Simulation summary

compound & system & theory & remark & result \\
\hline
diamond(111), with one H on each top C atom, after replacing 13.7 H per nm² by F & 0.88 nm² slab cell & r²SCAN+rVV10 & - & pre-modification mean Bader charge of surface C that becomes bonded to 1 added F 0.02 e; post-modification mean Bader charge of surface C bound to 1 added F 0.60 e; pre-modification average C–C back-bond distance (bonds that remain unbroken) at surface C sites that bind 1 added F 1.532 Å; mean C–C back-bond length after modification, intact back bonds of surface C bonded to 1 added F 1.535 Å \\
Cu$_{2}$O(111), starting from the clean surface, with 7.3 O per nm² each exchanged for 2 Cl & 1.24 nm² slab cell & r²SCAN+rVV10 & a rebuilt layer, which a real surface needn't reach & pre-modification mean Bader charge of surface Cu that becomes bonded to 1 added Cl 0.52 e; post-modification mean Bader charge of surface Cu bound to 1 added Cl 0.56 e; mean length of the intact back bonds to Cu, O before the modification (surface Cu bonded to 1 Cl of the added atoms) 2.611 Å; mean length of the intact back bonds to Cu, O after the modification (surface Cu bonded to 1 Cl of the added atoms) 2.675 Å \\
hexagonal La$_{2}$O$_{3}$(0001), initially bare, with 0.8 O per nm² each replaced by 2 F & 1.20 nm² slab cell & r²SCAN+rVV10 & - & pre-modification mean Bader charge of surface La that becomes bonded to 1 added F 2.09 e; post-modification mean Bader charge of surface La bound to 1 added F 2.11 e; pre-modification average La–O back-bond distance (bonds that remain unbroken) at surface La sites that bind 1 added F 2.552 Å; final mean length of surviving La–O back bonds at surface La coordinated by 1 added F 2.550 Å \\
4.7 HF nm⁻² adsorbed on fluorinated anatase TiO$_{2}$(001) bearing 4.7 terminal F nm⁻² & 1.28 nm² slab cell & r²SCAN+rVV10 & a rebuilt layer, which a real surface needn't reach & pre-modification mean Bader charge of surface Ti that becomes bonded to 2 added F 2.34 e; post-modification mean Bader charge of surface Ti bound to 2 added F 2.43 e; pre-modification average Ti–O back-bond distance (bonds that remain unbroken) at surface Ti sites that bind 2 added F 1.928 Å; final mean length of surviving Ti–O back bonds at surface Ti coordinated by 2 added F 1.923 Å \\
GaN(10$\bar{1}$0) slab, initially bare, with F surface coverage of 6.1 atoms per square nanometre & 0.99 nm² slab cell & r²SCAN+rVV10 & a rebuilt layer, which a real surface needn't reach & mean q$_{Bader}$(Ga) before modification, lifted surface Ga bonded to 1 added F atoms 1.55 e; final mean Bader charge on lifted surface Ga with 1 bonds to added F 0.76 e \\
Ge(111), each top Ge atom capped by one Cl, after adsorption of 4.8 Cl nm⁻² & 1.25 nm² slab cell & r²SCAN+rVV10 & a rebuilt layer, which a real surface needn't reach & mean q$_{Bader}$(Ge) before modification, lifted surface Ge bonded to 1 added Cl atoms 0.52 e; final mean Bader charge on lifted surface Ge with 1 bonds to added Cl 1.01 e \\
I-adsorbed Ir(100) (θ = 13.6 I/nm², initially adsorbate-free surface) & 1.18 nm² slab cell & r²SCAN+rVV10 & a rebuilt layer, which a real surface needn't reach & pre-modification mean Bader charge of surface Ir that becomes bonded to 2 added I -0.06 e; post-modification mean Bader charge of surface Ir bound to 2 added I -0.04 e; pre-modification average Ir–Ir back-bond distance (bonds that remain unbroken) at surface Ir sites that bind 2 added I 2.670 Å; mean Ir–Ir back-bond length after modification, intact back bonds of surface Ir bonded to 2 added I 2.686 Å \\
β-Si$_{3}$N$_{4}$(10$\bar{1}$0) with 4.5 NH$_{2}$ and 4.5 NH per nm², after adsorbing 6.0 HCl per nm² & 1.32 nm² slab cell & r²SCAN+rVV10 & - & pre-modification mean Bader charge of surface N that becomes bonded to 1 added H -1.57 e; post-modification mean Bader charge of surface N bound to 1 added H -1.47 e \\
CoSi$_{2}$(111) with an Si-Co-Si surface trilayer, originally bare, with an adsorbed N density of 3.6 atoms nm⁻² & 1.10 nm² slab cell & r²SCAN+rVV10 & a rebuilt layer, which a real surface needn't reach; this coverage is unstable against its neighbours, or a lower structure was missed & pre-modification mean Bader charge of surface Si that becomes bonded to 1 added N 0.50 e; post-modification mean Bader charge of surface Si bound to 1 added N 0.77 e; pre-modification average Si–Co back-bond distance (bonds that remain unbroken) at surface Si sites that bind 1 added N 2.293 Å; final mean length of surviving Si–Co back bonds at surface Si coordinated by 1 added N 2.434 Å \\
TiO$_{2}$-terminated tetragonal SrTiO$_{3}$(001), initially bare, with 7.4 O per nm² each replaced by 2 F & 1.21 nm² slab cell & r²SCAN+rVV10 & a rebuilt layer, which a real surface needn't reach; the slab may be too thin & pre-modification mean Bader charge of surface Sr that becomes bonded to 1 added F 1.62 e; post-modification mean Bader charge of surface Sr bound to 1 added F 1.62 e; pre-modification average Sr–O back-bond distance (bonds that remain unbroken) at surface Sr sites that bind 1 added F 2.699 Å; final mean length of surviving Sr–O back bonds at surface Sr coordinated by 1 added F 2.720 Å \\
previously adsorbate-free (110) face of GaAs loaded with 8.9 HCl per square nanometer & 1.35 nm² slab cell & r²SCAN+rVV10 & a rebuilt layer, which a real surface needn't reach & pre-modification mean Bader charge of surface As that becomes bonded to 1 added H -0.73 e; post-modification mean Bader charge of surface As bound to 1 added H -0.30 e; pre-modification average As–Ga back-bond distance (bonds that remain unbroken) at surface As sites that bind 1 added H 2.449 Å; final mean length of surviving As–Ga back bonds at surface As coordinated by 1 added H 2.441 Å \\
initially bare rutile GeO2(110), after replacing 5.6 O per nm² by S & 1.07 nm² slab cell & r²SCAN+rVV10 & a rebuilt layer, which a real surface needn't reach; sensitive to the slab's thickness & mean q$_{Bader}$(Ge) before modification, lifted surface Ge bonded to 2 added S atoms 2.56 e; final mean Bader charge on lifted surface Ge with 2 bonds to added S 1.46 e \\
initially clean bixbyite Y$_{2}$O$_{3}$(111) after adsorption of 3.1 HBr/nm² & 1.94 nm² slab cell & r²SCAN+rVV10 & a rebuilt layer, which a real surface needn't reach & pre-modification mean Bader charge of surface O that becomes bonded to 1 added H -1.45 e; post-modification mean Bader charge of surface O bound to 1 added H -1.36 e; pre-modification average O–Y back-bond distance (bonds that remain unbroken) at surface O sites that bind 1 added H 2.198 Å; final mean length of surviving O–Y back bonds at surface O coordinated by 1 added H 2.413 Å \\
H-adsorbed Rh(100) (θ = 27.9 H/nm², initially adsorbate-free surface) & 1.15 nm² slab cell & r²SCAN+rVV10 & its electronic state is in doubt; r2SCAN+rVV10's magnetism here may be an artefact & pre-modification mean Bader charge of surface Rh that becomes bonded to 4 added H -0.04 e; post-modification mean Bader charge of surface Rh bound to 4 added H 0.12 e; pre-modification average Rh–Rh back-bond distance (bonds that remain unbroken) at surface Rh sites that bind 4 added H 2.650 Å; mean Rh–Rh back-bond length after modification, intact back bonds of surface Rh bonded to 4 added H 2.695 Å \\
Cl-adsorbed Ta(110) (θ = 9.8 Cl/nm², initially adsorbate-free surface) & 0.92 nm² slab cell & r²SCAN+rVV10 & - & pre-modification mean Bader charge of surface Ta that becomes bonded to 2 added Cl -0.12 e; post-modification mean Bader charge of surface Ta bound to 2 added Cl 0.34 e; pre-modification average Ta–Ta back-bond distance (bonds that remain unbroken) at surface Ta sites that bind 2 added Cl 2.825 Å; mean Ta–Ta back-bond length after modification, intact back bonds of surface Ta bonded to 2 added Cl 2.839 Å \\
initially bare α-quartz SiO2(0001), closed by siloxane bridges, after replacing 0.7 O per nm² by S & 1.44 nm² slab cell & r²SCAN+rVV10 & - & pre-modification mean Bader charge of surface Si that becomes bonded to 1 added S 3.35 e; post-modification mean Bader charge of surface Si bound to 1 added S 3.23 e; pre-modification average Si–O back-bond distance (bonds that remain unbroken) at surface Si sites that bind 1 added S 1.612 Å; final mean length of surviving Si–O back bonds at surface Si coordinated by 1 added S 1.618 Å \\